Computed values

C24H30Fe4O14 (space group P-1, No. 2) was studied in r²SCAN+rVV10, where its formation energy from the elements equals -0.56 eV/atom.
Within r²SCAN+rVV10, Ag1 Br1 Cl1 Na1 (space group P-6m2, No. 187) is found to have a formation energy from the elements of -1.19 eV/atom.
Rh2 Sb1 Te2 (space group P63/mmc, No. 194) was studied in r²SCAN+rVV10, where its formation energy from the elements equals -0.46 eV/atom.
Within r²SCAN+U, CuTa2O6 (space group Imm2) is found to have a formation energy from the elements of -2.61 eV/atom.
Within r²SCAN+rVV10, BaPdBi (space group P63/mmc) is found to have a formation energy from the elements of -0.84 eV/atom.
Within DFT-r2SCAN, Au4 Pd3 Ti2 (space group C2/m, No. 12) is found to have a formation energy from the elements of -0.47 eV/atom.
Ba1 Ir1 O6 Pt1 (space group P312, No. 149) was studied in DFT-r2SCAN, where its formation energy from the elements equals -1.30 eV/atom.
Within DFT-r2SCAN, YNb2Si2 (space group I4/mmm) is found to have a formation energy from the elements of -0.74 eV/atom.
Al1 Fe3 Ga1 (space group R-3m, No. 166) was studied in DFT-r2SCAN, where its formation energy from the elements equals -0.07 eV/atom.
Within DFT-r2SCAN, Ba2In4Ga3Al (space group P-4m2) is found to have a formation energy from the elements of -0.46 eV/atom.
ordered Mg0.5Zn0.5Te (space group Pna21, No. 33) was studied in r²SCAN+rVV10, where its formation energy from the elements equals -0.76 eV/atom.
Mg3Ni4Sn2 (space group P-3m1) was studied in DFT-r2SCAN, where its formation energy from the elements equals -0.19 eV/atom.
Cl4 Hf1 I2 In2 (space group C2/m, No. 12) was studied in r²SCAN+rVV10, where its formation energy from the elements equals -1.39 eV/atom.
Within DFT-r2SCAN, Fe1 Ge1 O1 S1 (space group Pca21, No. 29) is found to have a formation energy from the elements of -0.75 eV/atom.
Ag3BiBr2Cl6 (space group C2/m) was studied in r²SCAN+rVV10, where its formation energy from the elements equals -0.72 eV/atom.
Sc4Ni3Cu (space group P4/mmm) was studied in DFT-r2SCAN, where its formation energy from the elements equals -0.42 eV/atom.